{"formula": "orthorhombic LaLu₅IrTe₂", "sg": "Amm2, no. 38", "xc": "GGA-PBEsol", "mean interatomic distance between lutetium and its 2 nearest neighbouring atoms [Å]": 2.947}